DFT results

Crystal  Space group  System  Method  Remark  Indium-115 isotropic HFC constant [MHz]  ¹¹⁵In dipolar hyperfine coupling T (A∥ = A_iso + 2T) [MHz]
cubic indium oxide  -  S atom occupying an O lattice site (S_O), charge +3, spin 1/2, about C1 symmetry, nucleus: In with 5 O at 2.07 to 2.20 Å and 1 S at 2.61 Å, 2.61 Å from the atom with the most spin  DD-PBE0 on HSE06 geometries  this charge is never the stable one; the isotropic part lacks core polarization  -71.4  -1.49
IGZO  P2/m  vacancy-H pair (V_In–H_i), Ga and Zn ordered in rows, charge -1, spin 1/2, on the In site with 6 O at a mean 2.19 Å, about Cs symmetry, nucleus: In with 6 O at 2.12 to 2.27 Å, 3.99 Å from the atom with the most spin, mean of 2 alike  r2SCAN on HSE06 geometries  the isotropic part lacks core polarization  -8.85  0.22
zincblende indium phosphide  -  indium–phosphorus divacancy (V_In–V_P), charge +1, spin 1/2, about Cs symmetry, nucleus: In with 4 P at 2.56 Å, 4.8 Å from the atom with the most spin  HSE  the isotropic part lacks core polarization  -14.7  -0.35
monoclinic hafnium oxide  -  In-vacancy pair (In_Hf–V_O), charge +2, spin 1/2, on the O site with 3 Hf at a mean 2.08 Å, about C1 symmetry, nucleus: In with 6 O at 2.09 to 2.22 Å, part of the defect, 2.2 Å from the atom with the most spin  PBEsol on HSE06 geometries  the isotropic part lacks core polarization  -99.9  1.69